Calculated properties

Within MACE-MPA-0 (machine-learned potential), strontium copper tellurate (I4/m, #87) ((001) in-plane biaxial strain of +2.4%) is found to have an E$_{strained}$ − E$_{unstrained}$ of 3.734 meV/atom and a mean biaxial stress (tension positive) of 1.312 GPa.
Cu$_{2}$Co$_{3}$ (Immm, #71) was studied in MACE-MPA-0 (machine-learned potential), where its heat of formation equals 0.14 eV atom⁻¹.